With revPBE+D3, we obtain for ZrSiS [P4/nmm] (remark: the same as without the splitting, since it is a metal in revPBE+D3) a highest phonon at Γ with LO-TO splitting of 384 cm⁻¹.

Calculations on sulvanite Cu3VS4 [P-43m] with HSE06 yield a highest phonon at Γ with LO-TO splitting of 476 cm⁻¹.

With RPBE, we obtain for potassium fluoride [Fm-3m] a highest phonon at Γ with LO-TO splitting of 281 cm⁻¹ and a LO phonon at Γ of 281 cm⁻¹. In experiments on it, the zone-centre LO phonon is 326 cm⁻¹ (cubic).

Calculations on fluorite cerium dioxide with HSEsol yield a highest phonon at Γ with LO-TO splitting of 599 cm⁻¹ and a LO phonon at Γ of 599 cm⁻¹. As measured, it has a zone-centre LO phonon of 585 cm⁻¹ (F1u mode).

Calculations on gallium(III) arsenide with r2SCAN+rVV10 yield a highest phonon at Γ with LO-TO splitting of 290 cm⁻¹ and a LO phonon at Γ of 290 cm⁻¹. Experimentally, it has a zone-centre LO phonon of 297 cm⁻¹ (zinc blende, infrared lattice spectra).

Calculations on 2H-tin(IV) sulfide with PBE0 yield a highest phonon at Γ with LO-TO splitting of 367 cm⁻¹.

With revPBE+D3, we obtain for AlB2-type MgB2 [P6/mmm] (remark: the same as without the splitting, since it is a metal in revPBE+D3) a highest phonon at Γ with LO-TO splitting of 706 cm⁻¹.

With revPBE, we obtain for Ti2InC [P63/mmc] (remark: the same as without the splitting, since it is a metal in revPBE) a highest phonon at Γ with LO-TO splitting of 613 cm⁻¹.

With PBEsol, we obtain for scheelite-type calcium molybdate [I4_1/a] a highest phonon at Γ with LO-TO splitting of 900 cm⁻¹.

With PBE+U, we obtain for lanthanum vanadate [P2_1/c] a highest phonon at Γ with LO-TO splitting of 904 cm⁻¹.

With AM05, we obtain for YbVO4 [I41/amd] (remark: the same as without the splitting, since it is a metal in AM05) a highest phonon at Γ with LO-TO splitting of 888 cm⁻¹.

Calculations on rock-salt TiN [Fm-3m] with BLYP (remark: the same as without the splitting, since it is a metal in BLYP) yield a highest phonon at Γ with LO-TO splitting of 469 cm⁻¹.

Calculations on normal spinel magnesium aluminum oxide with BLYP yield a highest phonon at Γ with LO-TO splitting of 807 cm⁻¹.

Calculations on delafossite cuprous ferrite [R-3m] with r2SCAN+rVV10 (remark: with HSE06's ε∞) yield a highest phonon at Γ with LO-TO splitting of 715 cm⁻¹.

With B3LYP, we obtain for zinc-blende gallium(III) nitride a highest phonon at Γ with LO-TO splitting of 730 cm⁻¹ and a LO phonon at Γ of 730 cm⁻¹. As measured, it has a zone-centre LO phonon of 741 cm⁻¹ (zincblende, 300 K, Raman scattering).

With r2SCAN+D4, we obtain for aluminum tungstate [Pbcn] a highest phonon at Γ with LO-TO splitting of 1065 cm⁻¹.

With HSE06, we obtain for B3 aluminium phosphide a highest phonon at Γ with LO-TO splitting of 505 cm⁻¹ and a LO phonon at Γ of 505 cm⁻¹. As measured, it has a zone-centre LO phonon of 62.1 meV (zincblende).

With HSEsol, we obtain for ZrSnS3 [Pnma] a highest phonon at Γ with LO-TO splitting of 350 cm⁻¹.

With PBEsol, we obtain for cubic barium fluoride a highest phonon at Γ with LO-TO splitting of 337 cm⁻¹ and a LO phonon at Γ of 337 cm⁻¹. As measured, BaF2 (Fm-3m) has a zone-centre LO phonon of 338 cm⁻¹ (fluorite, F1u mode, infrared).

Calculations on ZnAl2O4 spinel [Fd-3m] with PBEsol, harmonic, on the crystal relaxed again in that yield a highest phonon at Γ with LO-TO splitting of 804 cm⁻¹.

Calculations on strontium bismuth niobate [Cmc2_1] with B3LYP yield a highest phonon at Γ with LO-TO splitting of 876 cm⁻¹.

Calculations on Nb2AlC MAX phase [P6_3/mmc] with revTPSS (remark: the same as without the splitting, since it is a metal in revTPSS) yield a highest phonon at Γ with LO-TO splitting of 654 cm⁻¹.

Calculations on rock-salt chromium mononitride with PBE+D3 (remark: the same as without the splitting, since it is a metal in PBE+D3) yield a highest phonon at Γ with LO-TO splitting of 548 cm⁻¹.

With RPBE, we obtain for aluminum nitride [F-43m] a highest phonon at Γ with LO-TO splitting of 855 cm⁻¹ and a LO phonon at Γ of 855 cm⁻¹. As measured, it has a zone-centre LO phonon of 897 cm⁻¹ (zincblende).